{"compound": "Ga4SSe3", "space_group": "No. 12", "system": "neutral selenium monovacancy (site 2 of 3), 32-site supercell, all Δμ = 0 relative to the elemental phases", "method": "PET-OMat-S (machine-learned potential)", "remark": "doubtful: it includes the strain energy of another functional's geometry", "defect formation energy [eV]": 2.51}